Relaxed structures from a DFT study of the gas-phase protolysis InCp + CH3C(O)OH → In(CH3C(O)O) + CpH

They can include metastable forms and fragments. Learned potentials proposed many of the starting structures.

A free molecule (2 C, 3 H, 1 In and 2 O atoms, singlet), relaxed in ωB97X-D3(BJ):
8
pbc="F F F"
In -2.118 -0.717 -2.111
C 0.761 0.254 0.763
H 1.601 -0.452 0.726
H 0.321 0.294 1.768
H 1.148 1.254 0.511
C -0.283 -0.116 -0.263
O 0.079 -0.634 -1.365
O -1.509 0.118 -0.029
